Simulation summary

LuAl2N3 (No. 44)
functional: PET-OMat-S+D3(BJ) (machine-learned potential)
remark: without LO-TO splitting
highest zone-center phonon: 704 cm-1

ordered Mg0.5Zn0.5Zr (No. 99)
functional: HSE06 hybrid DFT
density of states within about 0.2 eV of the Fermi level: 0.592 states/eV per atom
mean Fermi velocity: 4.262 10⁵ m/s

PbSi7 (No. 35)
functional: r2SCAN meta-GGA
density of states within about 0.2 eV of the Fermi level: 0.067 states/eV per atom
shear modulus (Hill average): 40.33 GPa
Young's modulus (Hill average): 102.6 GPa
Poisson's ratio (Hill average): 0.272
longitudinal speed of sound in a polycrystal: 5.991 km/s
transverse speed of sound in a polycrystal: 3.353 km/s

Ge6Se5Te (No. 12)
functional: DFT-LDA
remark: doubtful: it includes the strain energy of another functional's geometry
formation energy: -0.2 eV/atom

HfVSi2O7 (No. 5), at a pressure of 4.5 GPa
functional: HISS
theoretical band gap: 4.3 eV

Be4Zn2S3Se3 (No. 156)
functional: r2SCAN meta-GGA
hole mass (harmonic mean over directions): 0.488 m_e

NbSn2PtS8 (No. 10)
functional: rVV10
volume: 22 Å³/atom

Sn2Si8GeC (No. 8)
functional: r2SCAN meta-GGA
theoretical band gap: 0.0 eV

YZrZn2 (Fm-3m)
functional: WC
volume: 20 Å³/atom

Bi2Te2O7 (No. 12)
functional: GGA-PBEsol
volume: 16 Å³/atom

Mo2Al (No. 63)
functional: HSE06 hybrid DFT
remark: without LO-TO splitting
highest zone-center phonon: 359 cm-1

ordered AlAs0.5Sb0.5 (No. 156), at a pressure of 1 GPa
functional: r2SCAN meta-GGA
volume: 26 Å³/atom